Calculated properties

formula; system; functional; DOS within ~0.2 eV of EF [states/eV per atom]
PdNiCu4; (110) slab, about 9 Å thick, with gold in place of the outermost copper; HSE06 hybrid DFT; 0.315